First-principles data

the yttrium iridium silicide Y2Ir3Si5 (Ibam) was studied in r²SCAN, where its density of Si p states at the Fermi level equals 0.112 per eV per atom of any kind. Within r²SCAN, the sodium platinum silicide Na2Pt3Si5 (Ibam) is found to have a density of Si p states at the Fermi level of 0.201 per eV per atom of any kind. Within r²SCAN, the lanthanum rhodium silicide La2Rh3Si5 (Ibam) is found to have a density of Si p states at the Fermi level of 0.160 per eV per atom of any kind. the lanthanum iridium silicide LaIrSi3 (I4mm) was studied in r²SCAN, where its density of Si p states at the Fermi level equals 0.134 per eV per atom of any kind.